Calculated properties

Compound, Symmetry, Case, Method, Remark, Formation enthalpy [eV/atom]
hexagonal PdIr, P-6m2, 1/1 superlattice, MS2, doubtful: it includes the strain energy of another functional's geometry, 0.22